Compound  Symmetry  System  Method  Remark  Result
monoclinic HfO2  -  Mg–Zr defect pair (Mg_Hf–Zr_Hf)  DFT (r2SCAN)  -  metastable acceptor ionization energy (0/−) 0.59 eV; metastable ε(−/2−) − E_v 0.33 eV
alpha-Al2O3  R-3c  C on Al's site  hybrid DFT (HSE06)  -  metastable ε(−/2−) − E_v 6.22 eV; metastable E_c − ε(−/2−) 1.89 eV
m-ZrO2  -  Cl–O defect pair (Cl_O–O_i)  DFT (r2SCAN)  Cl_O–O_i(0) has rearranged away from the named sites  metastable ε(+/0) − E_v 1.64 eV; metastable acceptor ionization energy (0/−) 1.04 eV
HfZrO4  Pc  Sc on Hf's site next to Sr on Hf's site, an ordered alloy  hybrid DFT (HSE06)  -  metastable ε(−/2−) − E_v 1.80 eV; metastable E_c − ε(−/2−) 3.78 eV; metastable ε(2−/3−) − E_v 1.40 eV; metastable E_c − ε(2−/3−) 4.19 eV